formula & system & method & remark & result \\
\hline
excess Ni atom in BPSG with B:P:Si = 3:2:14 & charge state q = +1, arithmetic mean over cells & DFT-r2SCAN & the glass is a bond-switching model & Bader charge of Ni (at the transition state of migration) 0.78 e; net spin moment (at the transition state of migration) 1 μB; distance from Ni to its nearest atom (at the transition state of migration) 1.97 Å; strain energy of the glass (at the transition state of migration) 0.76 eV \\
Ni_i in amorphous La$_{2}$Si$_{2}$O$_{7}$ & charge state q = +1, arithmetic mean over cells & DFT-r2SCAN & a learned potential made the glass & Bader charge of Ni (at the transition state of migration) 0.71 e; net spin moment (at the transition state of migration) 1 μB; distance from Ni to its nearest atom (at the transition state of migration) 1.88 Å; strain energy of the glass (at the transition state of migration) 0.90 eV \\
Ni interstitial in hydrogenated amorphous silicon carbonitride (a-SiCN:H, 39 at.% H) & in the 0 charge state, mean over the most stable site of each cell & DFT-r2SCAN & the glass is a bond-switching model & Bader charge of Ni -0.22 e \\
bare Ni(111) surface & surface Ni atom (bonded to 9 Ni, and to S of the adsorbate; 0.1 Å above the adsorbate-free surface's top heavy atom; one of 2 alike) beside reacted EtSH (split into C2H5S (on Ni) and H (on Ni)), areal coverage of 1.20 per square nanometer & r2SCAN on r2SCAN+rVV10 geometries & other products may be lower & Bader charge of Ni (ground state) 0.07 e; Bader charge of Ni (with the core hole, counting its charge) 0.22 e; local spin moment of Ni (ground state) 0.64 μB; local spin moment of Ni (with the core hole) -0.03 μB; range of the initial-state Ni 2p3/2 shifts over the like atoms (highest less lowest) 0.06 eV \\
interstitial Ni atom in amorphous SiOC with 9% C and no H & charge state q = 0, arithmetic mean over cells & DFT-r2SCAN & the glass is a bond-switching model & Bader charge of Ni (at the start of migration) 0.20 e; net spin moment (at the start of migration) 0.0 μB; distance from Ni to its nearest atom (at the start of migration) 1.96 Å; strain energy of the glass (at the start of migration) 2.64 eV \\